Within PET-OMat-S (machine-learned potential), Ga4NP2Bi [Pmm2, orthorhombic] is found to have a volume of 21 Å³/atom.